Computed values

## hexagonal TiTa2S6(0001) (No. 193)
r2SCAN meta-GGA results
surface energy per unit area: 0.04 J/m2

## hexagonal Ca2PtCuAs2(10-13) (No. 187)
r2SCAN meta-GGA results
surface energy per unit area: 0.97 J/m2

## hexagonal Ta4Rh3(0001) (No. 191)
r2SCAN meta-GGA results
surface energy per unit area: 2.45 J/m2

## tetragonal Pb15CrS32(211) (No. 79)
r2SCAN meta-GGA results
remark: may be polar
surface energy per unit area: 0.37 J/m2